β-gallia, diffusion of the Mg$_\text{Ga}$-V$_\text{Ga}$ complex, path: the lowest for long-range travel along one line, charge -4 by HSE (remark: the pair may not be bound; not checked against measurements) → migration barrier 2.10 eV
the Rh adatom on Al-terminated CsCl-type RhAl(111), ideal cut, lowest-energy termination by GGA-PBEsol (remark: the same calculation in r2SCAN missed its lab check on pure metals' adatoms; this ideal face wouldn't be stable in equilibrium) → migration barrier 2.24 eV, activation energy of diffusion, formation plus migration (stoichiometric crystal at 300 °C) 2.56 eV
corundum (aluminium oxide), hydrogen hopping between interstitial positions, path: the lowest for long-range travel, charge -1 by r²SCAN (remark: not checked against measurements) → migration barrier 1.44 eV, migration volume (positive if pressure raises the barrier) 2.2 Å³, slope of the migration barrier with tensile biaxial strain in the (001) plane 13 meV/%, slope of the migration barrier with tensile strain under uniaxial stress along [100] (minimum over orientations) -114 meV/%, slope of the migration barrier with tensile strain under uniaxial stress along [100] (maximum over orientations) 64 meV/%
TiSi2 [Fddd], Au migration by the vacancy mechanism, on Si's site, paired with a vacancy of Si, axes a < b < c by PBEsol on r2SCAN geometries (remark: not checked against measurements; activation energies built on it missed their lab check) → migration barrier (within the (001) plane) 1.31 eV, upper bound on the migration barrier (in all three dimensions) 1.34 eV, top of the highest hop in which the guest moves (above the lowest guest-vacancy pair) 1.06 eV